With r2SCAN+D4, we obtain for BiAs (bismuth arsenide) (R3m) a rigidity modulus of 25 GPa and a Young's modulus of elasticity of 64 GPa.
Calculations on Na4Tl (I4/m) with DFT-r2SCAN yield a mass density of 3.24 g/cm³, a signed distance to the hull of all other phases (positive above) of 4 meV/atom, a crystal binding energy relative to isolated atoms of 1.36 eV atom⁻¹ and a density of states at the Fermi level of 0.43 per eV per atom.